DFT results

Within one-shot HSE06 on r²SCAN+rVV10 orbitals and geometries, an unsupported 8-cation-layer (101) slab cleaved from ferroelectric o-Hf0.5Zr0.5O2 (Pca21) (c as the polar axis, Hf layers alternating with Zr layers, each surface carrying 3 adsorbed NH3 per 37 Å²) (remark: not checked against measurements) is found to have an energy of the crystal that it was cut from relative to the bulk monoclinic (P21/c) phase of 66.1 meV per cation.